According to SevenNet-0 (machine-learned potential), rhombohedral CdMg$_3$O$_4$ (R-3m, no. 166) has an energy of formation of -2.3 eV per atom.
According to PET-OMat-S (machine-learned potential), orthorhombic Cu$_6$NiCo (Cmmm, no. 65) has an energy of formation of 0.1 eV per atom.
According to RPA@PBEsol, tetragonal Rh$_2$MnTi (P4/mmm, no. 123) (remark: not the ground state; doubtful: it includes the strain energy of another functional's geometry) has an energy of formation of -0.6 eV per atom.
According to rMS-RPBEl, rhombohedral AgV$_6$Se$_8$ (R-3, no. 148) has an energy of formation of -0.5 eV per atom.
At the RPA@r2SCAN level, rhombohedral SnMo$_2$C (R3m, no. 160) shows an energy of formation of 0.0 eV per atom.
According to LDA, CaYSeS (P4mm) (remark: doubtful: it includes the strain energy of another functional's geometry) has an energy of formation of -2.1 eV per atom.
At the TM level, Au2Cu7Sn3 (P3m1) (remark: doubtful: it includes the strain energy of another functional's geometry) shows an energy of formation of 0.0 eV per atom.
According to PET-OMat-S (machine-learned potential), orthorhombic Bi$_2$FePdSr (F222, no. 22) has an energy of formation of -0.2 eV per atom.
At the WC level, tetragonal BiZrLu (P4/nmm, no. 129) shows an energy of formation of -0.5 eV per atom.
According to HSE06, cubic Co$_3$W (Pm-3n, no. 223) has an energy of formation of 0.3 eV per atom.
At the LDA level, orthorhombic SnGa$_4$Sb$_2$Te (Fmm2, no. 42) (remark: doubtful: it includes the strain energy of another functional's geometry) shows an energy of formation of -0.1 eV per atom.
At the HSE06 level, hexagonal Ti$_4$C$_2$AsSe (P-6m2, no. 187) shows an energy of formation of -1.1 eV per atom.
According to MACE-MPA-0 (machine-learned potential), tetragonal Ga$_2$Sr$_3$O$_6$ (I4/mmm, no. 139) has an energy of formation of -2.5 eV per atom.
At the r2SCAN level, orthorhombic Sc$_4$PAsBi$_2$ (Imma, no. 74) (C2/m order with 62% unlike pairs) shows an energy of formation of -1.2 eV per atom.
According to r2SCAN, trigonal ZnAg$_3$KC$_6$N$_6$ (P312, no. 149) (remark: doubtful: it relaxed to a cell whose proportions differ from the given one's by over 8%) has an energy of formation of 0.1 eV per atom.
At the r2SCAN+rVV10 level, monoclinic Sn$_3$WS$_3$Se$_5$ (Pm, no. 6) shows an energy of formation of -0.4 eV per atom.
According to SevenNet-l3i5 (machine-learned potential), trigonal ScInN$_2$ (P3m1, no. 156) has an energy of formation of -0.8 eV per atom.
According to OFR2, tetragonal CuNi$_6$Mn (P4/mmm, no. 123) (remark: doubtful: it includes the strain energy of another functional's geometry) has an energy of formation of 0.0 eV per atom.
According to r2SCAN, tetragonal Au$_2$TaNb$_2$ (I4/mmm, no. 139) has an energy of formation of -0.2 eV per atom.
According to PBEsol, tetragonal InSc$_2$CSn (P4/mmm, no. 123) has an energy of formation of -0.4 eV per atom.
According to r2SCAN+D4, rhombohedral Al$_2$Au$_2$C$_3$ (R3m, no. 160) (remark: doubtful: it includes the strain energy of another functional's geometry) has an energy of formation of 0.8 eV per atom.
According to r2SCAN, orthorhombic Au$_2$Cs$_4$AsSb (Amm2, no. 38) has an energy of formation of -0.6 eV per atom.
At the N12 level, hexagonal Cu$_4$PdSr (P-6m2, no. 187) shows an energy of formation of -0.1 eV per atom.
At the r2SCAN level, monoclinic K$_4$RbCsCl$_6$ (C2/m, no. 12) shows an energy of formation of -2.2 eV per atom.
At the r2SCAN+D3(BJ) level, triclinic C$_{26}$H$_{26}$Br$_2$N$_2$O$_3$ (P-1, no. 2) shows an energy of formation of -0.1 eV per atom.
According to PBEsol, tetragonal Pt$_2$Pb$_2$SSe$_3$ (P4mm, no. 99) has an energy of formation of -0.3 eV per atom.
At the PBEsol level, hexagonal SnPd$_3$ (P6$_3$/mmc, no. 194) shows an energy of formation of -0.5 eV per atom.
At the rSCAN level, cubic NbSrO$_3$ shows an energy of formation of -3.1 eV per atom.
At the PET-OMat-S (machine-learned potential) level, tetragonal AuRu$_5$ (P4/mmm, no. 123) shows an energy of formation of 0.2 eV per atom.
According to PET-OMAD-S (machine-learned potential), NaInBi (P1) has an energy of formation of -0.2 eV per atom.
At the PBEsol level, tetragonal In$_5$ReLa (P4/mmm, no. 123) shows an energy of formation of -0.1 eV per atom.
At the MS-B86bl level, cubic Fe$_3$V (Pm-3m, no. 221) (remark: doubtful) shows an energy of formation of -0.1 eV per atom.